Crystal & System & Method & Si effective coordination number & Average bond length lav of Si [angstrom] & Hf effective coordination number & Average bond length lav of Hf [angstrom] & Zr effective coordination number & Average bond length lav of Zr [angstrom] \\
\hline
polar orthorhombic (Pca21) Hf0.5Zr0.5O2 with Si on 6.25% of the cation sites and Ce on 6.25% of the cation sites & stress-free, one quasi-random Hf14Zr14Si2Ce2O64 cell & r2SCAN+rVV10 & 4.3 & 1.709 & 6.5 & 2.122 & 6.5 & 2.137 \\